Calculated properties

| compound | symmetry | case | functional | remark | result |
|---|---|---|---|---|---|
| 4H-SiC | P6$_3$mc | S–O defect pair (S$_{C}$–O$_{C}$), 4H polytype, charge +1, spin 1/2, on the hexagonal site of C and the hexagonal site of C, about C1 symmetry | HSE06 | probably depends on the cell's size; sensitive to the k-mesh | net spin on all the C atoms 0.23 electrons; net spin on all the O atoms 0.03 electrons; net spin on all the S atoms 0.03 electrons; net spin on all the Si atoms 0.72 electrons |
| amorphous InGaZnO4 with 6.9 OH per nm² | - | loss peak (mostly the C-C stretch of CH3 bonded to C) in the infrared difference spectrum (after less before, reacting groups only, field normal to the surface, 20 cm-1 line width) of the step O-H* + O-SiH2(NHtBu)* → (O)2SiH2* + tBuNH2 (earlier: SiH2(NHtBu)2 binds at O-H and loses NHtBu as tBuNH2), 1.2 nm² cell | r2SCAN+rVV10 | not checked against measurements; one small patch, and a learned potential made the glass; the product may have lower forms | infrared intensity lost (per cell, as that of one line of the same height) 21 km/mol |
| fluorinated monoclinic HfO2(-111), with 18.3 F per nm² | - | one impact of a neutral 50 eV Ar atom, incident at 75° from the normal, on a line that passes 0.66 Å from F 1.8 Å above the top and 1.29 Å from F 1.0 Å above the top, slab at 0 K | PBEsol on r2SCAN geometries | not checked against measurements; one trajectory, not a mean | lasting energy change (of the relaxed slab and whatever left it, at rest, over the untouched slab and the free projectile) 1.27 eV |
| hydroxylated wurtzite ZnO(0001) with a bridging OH density of 5.6 × 10¹⁴ cm⁻² | - | surface Zn atom (bonded to 4 O; 1.4 Å below the adsorbate-free surface's top heavy atom) beside the adsorbed product of the step OH* + NH3 → NH2* + H2O, coverage 0.92 per nm² | r2SCAN on r2SCAN+rVV10 geometries | the slab has an unscreened polarization field; the product may have lower forms | Bader charge of Zn (ground state) 1.28 e; Bader charge of Zn (with the core hole, counting its charge) 1.85 e |
| interstitial H near the SiO$_2$/4H-SiC interfaces on both polar faces (model 3) | - | 1.2 Å into the amorphous SiO2 from interface 1, the Si face, (0001), of 4H-SiC against SiO2, bonded to 1 C at charge +1, bonded to 1 Si at charge -1 | HSE06 | one site in one model; this method missed its lab check | vertical level above valence band of 4H-SiC (charge +1 to 0) 2.43 eV; relaxation energy after the vertical transition (charge +1 to 0) 0.67 eV; vertical level above valence band of 4H-SiC (charge 0 to +1) 0.87 eV; relaxation energy after the vertical transition (charge 0 to +1) 0.89 eV; mass-weighted displacement ΔQ between the charge states (+1/0) 1.9 amu^½ Å |
| O vacancy with one extra H atom near the interface between (001)-oriented bixbyite In$_2$O$_3$ and an amorphous Al$_2$O$_3$ overlayer | - | 0.0 Å into the amorphous Al2O3 from interface 2 | r²SCAN | one site in one model; includes a wider rearrangement of the stack; a lower structure may be missing; the passivant doesn't stay bonded at the defect; not checked against measurements | binding energy (positive if bound) relative to interstitial H 4.9 Å into the amorphous Al2O3 (Fermi level at the VBM of bixbyite In2O3) 0.08 eV; binding energy (positive if bound) relative to interstitial H 4.9 Å into the amorphous Al2O3 (Fermi level at mid-gap of bixbyite In2O3) 0.08 eV |
| aqueous reaction Si(CH$_3$)$_2$F-OSiH$_3$ + H2O (Si–O cleavage, low-k organosilicate cluster model) | - | 3 further explicit waters, in pure water, associative path | ωB97M-V/SMD//B3LYP-D4 | this method missed its lab check | electronic energy of the first intermediate relative to the separated reactants (adduct) 41.5 kJ/mol; electronic energy of the second transition state relative to the separated reactants (H transfer) 43.6 kJ/mol; electronic energy of the second intermediate relative to the separated reactants (adduct) 42.1 kJ/mol; electronic energy of the third transition state relative to the separated reactants (Si-O breaks and H transfer) 42.3 kJ/mol |
| amorphous In-Ga-Zn oxide (In:Ga:Zn = 2:1:2) | - | In atom (neighbours O at 2.05, 2.08, 2.09 and 2.09 Å; nearest metal Zn at 3.15 Å; 4.49 Å from the defect) at an O vacancy with one H 3.6 Å away (charge 0; as H on metal; the missing O was bonded to 1 In, 1 Ga and 1 Zn; the metals nearest to the vacant site are In at 1.9 Å, In at 2.0 Å, In at 2.1 Å, In at 3.3 Å and In at 3.8 Å) | LAK on r2SCAN geometries | not checked against measurements; a learned potential made the glass; the isotropic part lacks core polarization; this form is never the stable one in HSE06 | isotropic ¹¹⁵In hyperfine coupling 96.0 MHz; principal ¹¹⁵In hyperfine value (smallest in size) 92.0 MHz; principal ¹¹⁵In hyperfine value (middle in size) 93.0 MHz; principal ¹¹⁵In hyperfine value (largest in size) 102 MHz |
| GaAs(110), with one OH on each top Ga and one H on each top As | - | reaction O-H* + Ti(NMe2)4 → O-Ti(NMe2)3* + HNMe2 (first ligand exchange), 1.35 nm² cell | r2SCAN+rVV10 | - | H-N distance at the transition state (a bond that the reaction forms) 1.47 Å; Ti-O distance at the transition state (a bond that the reaction forms) 2.27 Å; O-H distance at the transition state (a bond that the reaction breaks) 1.08 Å; Ti-N distance at the transition state (a bond that the reaction breaks) 2.09 Å; lower bound on the transition state's imaginary frequency 168 cm-1 |
| heavily Bi-doped diamond (Fd-3m, doping concentration 1.4 × 10²¹ cm⁻³, 0.781% of C lattice sites) | - | periodic array of neutral dopants, at the undoped r2SCAN lattice, no spin-orbit coupling | HSE06 on r2SCAN geometries | not checked against measurements; its carriers are neither clearly free nor bound | dopant scattering potential for electrons (rms matrix element times cell volume, between states 0.88 Å⁻¹ apart and 0.00 eV from the band edge) 34 eV Å³ |
| bare anatase TiO2(101) | - | band of the Mo-O stretch of O bonded to Mo (one mode per cell) at the reacting site after the step MoO2Cl* → MoO2* + Cl* (earlier: MoO2Cl2 dissociates at its bond to Cl), 1.2 nm² cell | rev-vdW-DF2 | such values missed their lab check in r2SCAN+rVV10; the product may have lower forms | harmonic wavenumber 1001 cm-1 |
| the gas-phase protolysis WCl6 + CH3CH2OH → W(CH3CH2O)Cl5 + HCl | - | - | transition-state theory with Eckart tunneling on ωB97M-V//ωB97X-D3(BJ) (ωB97X-V for some structures) | this method missed its lab check on rates; part of the path wasn't followed, so the barrier may be higher | log10 of the rate constant in cm³ molecule⁻¹ s⁻¹ (100 °C, high-pressure limit) -22.4; log10 of the rate constant in cm³ molecule⁻¹ s⁻¹ (200 °C, high-pressure limit) -20.7; log10 of the rate constant in cm³ molecule⁻¹ s⁻¹ (300 °C, high-pressure limit) -19.5; log10 of the rate constant in cm³ molecule⁻¹ s⁻¹ (400 °C, high-pressure limit) -18.6 |
| non-crystalline Ta$_3$N$_5$ | - | one N2 molecule, at one cell's lowest site, centred 2.44 Å from the nearest atom of the undisturbed glass, closest contact N to Ta 2.23 Å | PBE0-D3(BJ) on r2SCAN+rVV10 geometries | not checked against measurements; a learned potential made the glass; bonds of the glass change; for the intact gas, which may also react with the glass | solution energy (from the free gas, negative if bound) 1.76 eV |
| Pb adatom on Pt(111) | - | - | RPBE | the same calculation in r2SCAN+rVV10 missed its lab check on barriers | hopping diffusion barrier in the easiest direction 0.118 eV |
| the aqueous equilibrium [Zn(H2O)6]²⁺ + C5H7NO4²⁻ ⇌ [Zn(C5H7NO4)(H2O)3] + 3 H2O | - | ligand, in any protonation state: L-glutamate | ωB97M-V/SMD//B3LYP-D4 with no outer waters | this method missed its lab check; the method's mean absolute error on like measurements is 9.3 log units | log10 of the binding constant at 25 °C 16.4; standard Gibbs energy of reaction at 25 °C -93.8 kJ/mol |
| reaction Rh(C2H4)2(acac)* → Rh(C2H4)(acac)* + C2H4* on Rh(111) precovered with 1.3 acac per nm² | - | 1.57 nm² cell, acac: acetylacetonate | harmonic transition-state theory on RPBE//rev-vdW-DF2 | DFT didn't follow the whole path; may be too fast, as any rise to the separated fragments isn't counted; the reactant is unbound in this method, so this means little | log10 of the forward rate constant in s⁻¹ (200 °C) 7.8; log10 of the forward rate constant in s⁻¹ (300 °C) 8.8; log10 of the forward rate constant in s⁻¹ (400 °C) 9.5 |
| β-Ga$_2$O$_3$ film (C2/m phase, (010) orientation, free-standing, 10 cation layers) | - | indexed on a 12.2 × 3.0 × 5.8 Å cell, in-plane lattice relaxed, with areas as cut, bare | r2SCAN+rVV10 | not checked against measurements | mean cation Bader charge in cation layer 1 (counted from the surface, mean of both faces) 1.89 e; mean cation Bader charge in cation layer 2 (counted from the surface, mean of both faces) 1.92 e; mean cation Bader charge in cation layer 3 (counted from the surface, mean of both faces) 1.96 e; mean cation Bader charge in cation layer 4 (counted from the surface, mean of both faces) 1.96 e; mean cation Bader charge in cation layer 5 (counted from the surface, mean of both faces) 1.96 e |
| amorphous indium gallium zinc oxide with an atomic ratio of In:Ga:Zn = 1:1:2 | - | O atom (bonded to 2 Ga and 1 Zn; 2.93 Å from the defect) at an O vacancy holding one H (charge +1; as H on metal; the missing O was bonded to 1 In, 1 Ga and 2 Zn; nearest metals Ga at 1.8 Å, Zn at 2.2 Å, In at 2.5 Å, Zn at 2.9 Å and Ga at 3.2 Å) | HSE06 on r2SCAN geometries | such values missed their lab check; a learned potential made the glass | quadrupole coupling C_Q of ¹⁷O 5.43 MHz |
| (111)-oriented β-PbF$_2$ surface | - | reaction Pb* + 2 F* + 2 NH3(g) → Pb vacancy + PbF2(NH3)2(g) at a top Pb atom (originally bonded to 7 F), 1.35 nm² cell | RPBE//r2SCAN+rVV10 | not checked against measurements; the vacancy's form may be peculiar to r2SCAN+rVV10 | overall reaction energy per atom removed 1.92 eV |
| HCOOH* dissociation to CHOH* + O* on CO/Mo(110) with 7.1 CO species/nm² | - | 1.12 nm² cell | harmonic transition-state theory on rev-vdW-DF2 | this method missed its lab check on clean surfaces' barriers; the barrier may be far too high, as the top wasn't joined to the reactant; no saddle, as the path falls straight to the products | log10 of the forward rate constant in s⁻¹ (200 °C) 10.0; log10 of the forward rate constant in s⁻¹ (300 °C) 10.6; log10 of the forward rate constant in s⁻¹ (400 °C) 11.0; log10 of the backward rate constant in s⁻¹ (300 °C, per site at unit coverages) 1.0 |
| amorphous In-Zn oxide (In:Zn = 2:1) | - | O atom (bonded to 2 In and 2 Zn; 2.56 Å from the defect) at an O vacancy holding one H (charge +1; as H on metal; the missing O was bonded to 4 In; nearest metals In at 2.1 Å, In at 2.2 Å, In at 2.4 Å, In at 2.8 Å and Zn at 3.7 Å) | HSE06 on r2SCAN geometries | such values missed their lab check; a learned potential made the glass; the structure isn't a minimum in HSE06 | quadrupole coupling C_Q of ¹⁷O 3.31 MHz |
| α-Al$_2$O$_3$ | - | Ga substituting for Al (Ga$_{Al}$), charge -2, Ga relaxed off the site | r2SCAN + T-matrix | not checked against measurements; the defect's scattering is probably a little low; a charged defect's resonance can depend on the cell's size | lowest resonant phonon-scattering frequency (sharp or broad, from the scattering phase shifts) 3.3 THz |
| Si(111):Cl with a single Cl on every topmost Si atom | - | C atom (in C4H10AlO; bonded to 3 H and C; one of 2 alike) of reacted AlMe2(OiPr) (split into C4H10AlClO (with Cl from the slab, with no bond to the surface) and CH3 (on Si)), coverage 0.87 per nm² | HSE06 ΔSCF on r2SCAN+rVV10 geometries | its lab check passed, but had no case like this; other products may be lower | core-level C 1s binding energy (from the vacuum level of the adsorbate-free surface, calibrated to one measured line) 289.58 eV |
| C | Fd$\bar{3}$m | vacancy–B defect pair (V$_{C}$–B$_{C}$), net spin 2 μB at charge -1 and 1 μB at charge -2 | HSE06 | the pair isn't bound at some charges; from an extrapolated curve; such barriers missed their lab check, and real ones can be far lower | classical capture barrier from the configuration-coordinate curves (electron capture at charge -1) 1.33 eV |
| O_i near the a-HfO$_2$/a-Al$_2$O$_3$ interface | - | 4.4 Å into the amorphous HfO2 from interface 2, bonded to 1 Hf + 2 O at charge +2, bonded to 3 Hf at charge -2 | HSE06 | one site in one model; this method missed its lab check | effective correlation energy U (charge +1) 0.78 eV |
| bixbyite In2O3 | Ia-3 | Zr on In's site next to interstitial O, charge -1, C1 symmetry | r²SCAN | - | bond length O-Zr (at the defect, 80-site cell, one k-point) 2.005 Å; net spin moment 0 μB |
| protonolysis reaction WH(O)Cl$_3$(g) + H$_2$(g) → WH$_2$(O)Cl$_2$(g) + HCl(g) | - | - | ωB97X-D3(BJ) | - | reaction entropy at 298 K and 1 bar 28.2 J/(mol K); zero-point contribution to the reaction enthalpy 8.4 kJ/mol |
| clean Al(111) single-crystal surface | - | ordered monolayer of the carboxylic acid C9H18O2 (R-COOH → RCOO* + ½ H2, R = octyl), 3.63 molecules per nm², 1 per cell | rev-vdW-DF2 | not checked against measurements | work function of the uncoated surface 4.25 eV |
| amorphous gallium zinc oxide with an atomic Ga:Zn ratio of 1:1 | - | O atom (bonded to 2 Ga and 2 Zn at 1.86 to 2.10 Å), defect-free, quenched sample 7 | r2SCAN with semicore states | such values missed their lab check; a learned potential made the glass; the sign means little, as η is near 1 | quadrupole coupling C_Q of ¹⁷O -2.24 MHz |
| 2H-AlN | - | Cr substituting for Al (Cr$_{Al}$), net spin 4 μB at charge -1 and 5 μB at charge -2 | DD-r2SCAN + one-dimensional multiphonon theory with HSE06 coupling | such values missed their lab check badly, and real capture can be far faster | direct multiphonon capture cross-section at 300 K (electron capture at charge -1) 5.8e-18 cm² |
| the reaction SiH3Cl* → SiH3* + Cl* on Si-terminated CoSi2(111) precovered with 9.9 Cl per nm² | - | 1.12 nm² cell | harmonic transition-state theory on rev-vdW-DF2 | this method missed its lab check on clean surfaces' barriers; the surface itself rearranges; the layer has a lower arrangement that the search missed; the saddle has no imaginary mode on a rigid slab; the layer rearranges into a higher form than its reference, and a lower one may exist; may include a further rebuilding of the surface; DFT didn't follow the whole path | log10 of the forward rate constant in s⁻¹ (200 °C) -28.4; log10 of the forward rate constant in s⁻¹ (300 °C) -21.8; log10 of the forward rate constant in s⁻¹ (400 °C) -17.1 |
| rhombohedral Bi$_2$Se$_3$ | - | Au substituting for Bi (Au$_{Bi}$) | HSE06 | - | distance from the Au atom to its nearest neighbour, Se (charge +2) 2.50 Å; displacement of the Au atom from the lattice site (charge +2) 0.37 Å; distance from the Au atom to its nearest neighbour, Se (charge -2) 2.52 Å; displacement of the Au atom from the lattice site (charge -2) 1.23 Å |